{"formula": "LiK3P2O7", "sg": "C222_1", "case": "mobile holes (h⁺)", "xc": "r2SCAN+SOC", "remark": "The holes are so heavy that they may hop rather than move in bands, which the calculation assumes", "highest power factor over relaxation time (300 K) [×10¹⁰ W/(m K² s)]": 5.7, "highest power factor over relaxation time (600 K) [×10¹⁰ W/(m K² s)]": 5.4, "highest power factor over relaxation time (900 K) [×10¹⁰ W/(m K² s)]": 4.6}
{"formula": "NaAuO2 (sodium aurate)", "sg": "Cmcm", "case": "conduction-band electrons", "xc": "r2SCAN+SOC", "highest power factor over relaxation time (300 K) [×10¹⁰ W/(m K² s)]": 11, "highest power factor over relaxation time (600 K) [×10¹⁰ W/(m K² s)]": 31, "highest power factor over relaxation time (900 K) [×10¹⁰ W/(m K² s)]": 55}
{"formula": "AlAsS3", "sg": "C2/m", "case": "electrons", "xc": "r2SCAN+SOC", "highest power factor over relaxation time (300 K) [×10¹⁰ W/(m K² s)]": 19, "highest power factor over relaxation time (600 K) [×10¹⁰ W/(m K² s)]": 42, "highest power factor over relaxation time (900 K) [×10¹⁰ W/(m K² s)]": 65}
{"formula": "ZnMg3O4", "sg": "Pmmm", "case": "mobile holes (h⁺)", "xc": "HSE06+SOC", "highest power factor over relaxation time (300 K) [×10¹⁰ W/(m K² s)]": 13, "highest power factor over relaxation time (600 K) [×10¹⁰ W/(m K² s)]": 37, "highest power factor over relaxation time (900 K) [×10¹⁰ W/(m K² s)]": 59}